Calculated properties

With r²SCAN+D3(BJ), we obtain for ruthenium tetroxide (C2/c, #15) (+1.5% uniaxial strain parallel to [100]) a maximum first-shell bond length around ruthenium of 1.689 Å and a strain averaged over the two transverse directions of -0.320 %.

Calculations on W4Ru2CoCu (Amm2, #38) (-2% uniaxial strain parallel to [001]) with r2SCAN yield a maximum first-shell bond length around ruthenium of 2.766 Å and a strain averaged over the two transverse directions of 0.645 %.

Calculations on NiCu3Ru5 (Imm2, #44) with r2SCAN yield a maximum first-shell bond length around ruthenium of 2.686 Å.

Calculations on Ru2CuAl6 (C2/c, #15) (-1.5% uniaxial strain parallel to [010]) with r2SCAN yield a maximum first-shell bond length around ruthenium of 2.531 Å and a strain averaged over the two transverse directions of 0.602 %.

With r2SCAN, we obtain for Ta4MoRuC2N4 (Cm, #8) (+0.5% (001) biaxial strain) a maximum first-shell bond length around ruthenium of 2.548 Å and a (001) out-of-plane strain of -0.417 %.

Calculations on RuPt4NiSi4 (Amm2) (+0.5% uniaxial strain along [100]) with r2SCAN yield a maximum first-shell bond length around ruthenium of 2.772 Å and a strain averaged over the two transverse directions of -0.220 %.

With r2SCAN, we obtain for RuCo5Cu2 (Immm, #71) a maximum first-shell bond length around ruthenium of 2.555 Å.

Calculations on WRu3 (Imm2, #44) (-4.5% uniaxial strain parallel to [001]) with r2SCAN yield a maximum first-shell bond length around ruthenium of 2.800 Å and a strain averaged over the two transverse directions of 1.379 %.

With r2SCAN, we obtain for Ru7Pt (Fmm2) (+1% uniaxial strain along [010]) a maximum first-shell bond length around ruthenium of 2.729 Å and a strain averaged over the two transverse directions of -0.220 %.

With PBEsol, we obtain for Ru4CoNi3 (Imm2) (at 5 GPa) a maximum first-shell bond length around ruthenium of 2.601 Å and a relative volume variation of -1.671 %.

Calculations on Eu2Co3RuSi4 (C222, #21) with PBEsol yield a maximum first-shell bond length around ruthenium of 2.325 Å.

Calculations on CrRu2 (C2/m, #12) (+1.2% (001) biaxial strain) with r2SCAN yield a maximum first-shell bond length around ruthenium of 2.727 Å and a (001) out-of-plane strain of -0.952 %.

With r2SCAN, we obtain for Mo2WRu4Co (C2/m, #12) (2.5 GPa) a maximum first-shell bond length around ruthenium of 2.713 Å and a relative volume variation of -0.800 %.

Calculations on Ti6Nb3FeRu2 (Cmmm, #65) (-3% uniaxial strain parallel to [100]) with r2SCAN yield a maximum first-shell bond length around ruthenium of 2.696 Å and a strain averaged over the two transverse directions of 1.376 %.

Calculations on MoRu3 (Pmm2) (-1% uniaxial strain along [010]) with r2SCAN yield a maximum first-shell bond length around ruthenium of 2.776 Å and a strain averaged over the two transverse directions of 0.260 %.

With r2SCAN, we obtain for SRO (Imma, #74) (-2% (010) biaxial strain) a maximum first-shell bond length around ruthenium of 2.011 Å and a (010) out-of-plane strain of 1.427 %.

Calculations on Ag3CuRu2 (Amm2, #38) (+1.5% (001) biaxial strain) with r2SCAN yield a maximum first-shell bond length around ruthenium of 2.967 Å and a (001) out-of-plane strain of -1.386 %.

Calculations on La8IrRuZn6 (Cmmm, #65) with r2SCAN yield a maximum first-shell bond length around ruthenium of 3.159 Å.

Calculations on Ir3RuO8 (Immm) (+3% uniaxial strain along [100]) with r2SCAN yield a maximum first-shell bond length around ruthenium of 2.010 Å and a strain averaged over the two transverse directions of -0.924 %.

Calculations on YRuIr (Imma) with r2SCAN yield a maximum first-shell bond length around ruthenium of 2.673 Å.

Calculations on IrRu5 (Cmmm, #65) (-1% (001) biaxial strain) with r2SCAN yield a maximum first-shell bond length around ruthenium of 2.693 Å and a (001) out-of-plane strain of 0.869 %.

Calculations on RuCuAl (Imma, #74) (+1% uniaxial strain parallel to [001]) with r2SCAN yield a maximum first-shell bond length around ruthenium of 2.997 Å and a strain averaged over the two transverse directions of -0.272 %.